| Compound | System | Method | Distance from H to Be (the 3 nearest Be) [Å] | Stretching force constant between H and Be (the 3 nearest Be) [eV/Å²] | Distance from H to Be (the 4th nearest Be) [Å] | Stretching force constant between H and Be (the 4th nearest Be) [eV/Å²] |
|---|---|---|---|---|---|---|
| wurtzite BeO | H_{O} defect, net charge +1 e | HSE06 hybrid DFT | 1.76 | -0.9 | 1.92 | -1.5 |